W_3 on single-layer WS2 | r2SCAN+rVV10 (remark: this method missed its lab check; reactions weren't searched for, so a lower one may exist) | energy of the surface-bond-breaking configuration relative to the lowest-energy intact configuration -1.49 eV
a 6-atom Mo cluster on TiN(111), with a full layer of NH in the places of the next N | r2SCAN+rVV10 (remark: an idealized termination; this method missed its lab check; reactions weren't searched for, so a lower one may exist) | energy of the surface-bond-breaking configuration relative to the lowest-energy intact configuration -3.47 eV